DFT results

- MnFe2Ni4Ga in Amm2: DFT-LDA (remark: doubtful: it includes the strain energy of another functional's geometry) mixing enthalpy with respect to P-6m2 MnFe6Ga and P-6m2 MnNi6Ga 74.80 meV per atom